[ωB97X-D3(BJ)] transition state of the gas-phase reaction MoOF4 + SiCl(OSiH3)3 → Mo(OSi(OSiH3)3)ClF4, singlet path; second reactant: a molecular model of a chloride; surface modeled: silica: imaginary-mode wavenumber (magnitude) = 141 cm-1, sum of Hirshfeld atomic charges Σq over the fragment from reactant 1 = 0.00 e
[rev-vdW-DF2] an adlayer of SiCl on Ru(0001), 1.02 nm² cell (remark: at best metastable in rev-vdW-DF2; a forced packing, past saturation): electron work function at a surface coverage of 15.7 nm⁻² = 4.07 eV, mean Bader partial charge summed over each adsorbate, at 15.7 adsorbates per square nanometer = 0.46 e
[LAK on r²SCAN geometries] amorphous InGaZnO4, O atom (bonded to 1 In, 1 Ga and 2 Zn; 3.95 Å from the defect) at an O vacancy holding one H (charge +1; as H on metal; the missing O was bonded to 1 In, 1 Ga and 2 Zn; nearest metals Ga at 1.9 Å, Zn at 2.3 Å, Zn at 2.4 Å, In at 2.5 Å and Zn at 3.2 Å) (remark: such values missed their lab check; a learned potential made the glass; the sign means little, as η is near 1): NQCC C_Q for ¹⁷O = 2.98 MHz
[DFT-r2SCAN] amorphous In-Ga-Zn oxide (In:Ga:Zn = 1:1:4), Zn atom (bonded to 4 O; 3.53 Å from the defect) at an O vacancy holding one H (charge -1; as H on metal; the missing O was bonded to 4 Zn; nearest metals Zn at 1.9 Å, Zn at 2.1 Å, Zn at 2.1 Å, Zn at 2.8 Å and Zn at 3.0 Å) (remark: such values missed their lab check; a learned potential made the glass; it may ionize in a larger cell; metals trap two of the electrons, and in HSE06 such forms are almost never as stable as charge +1): zinc-67 quadrupolar coupling C_Q = 26.7 MHz, electric field gradient asymmetry parameter = 0.45
[optB88-vdW//rev-vdW-DF2] Al(C2H5)* + H* → Al* + C2H6* on the Al-terminated Al3Ti(110) surface (remark: the same calculation in rev-vdW-DF2 missed its lab check): Ea relative to separately adsorbed reactants = 1.75 eV
[HSE06-D3(BJ)//r²SCAN+rVV10] hydroxylated In2O3 (bixbyite) (111), 3.4 bridging OH/nm^2, reaction O-H* + ZnMe2 → O-ZnMe* + CH4 (first ligand exchange), 1.78 nm² cell (remark: not checked against measurements): ΔE_ads before reaction (negative if bound) = -1.06 eV, E_rxn (separated products vs. separated reactants) = -0.83 eV, reaction energy from separated reactants to separated products, best site found = -1.47 eV, reaction energy ΔE, separated reactants → adsorbed products (before desorption) = -1.12 eV, E_des of the gaseous product = 0.29 eV
[PBE0-D3(BJ)//ωB97X-D3(BJ)] gas-phase reaction HfCpCl3 + SiH3OH → Hf(OSiH3)CpCl2 + HCl, second reactant: a molecular model of a lone silanol, in its smallest model; surface modeled: silica (remark: not checked against measurements): ΔH_rxn at 298 K = 3.0 kJ/mol
[LAK] SrCdGe (strontium cadmium germanide) (Pnma), r2SCAN structure, axes b < a < c (remark: its Fermi surface is small, so slight doping could change this greatly): G/A (ballistic) across (111) = 0.0303 ×10¹⁵ S/m²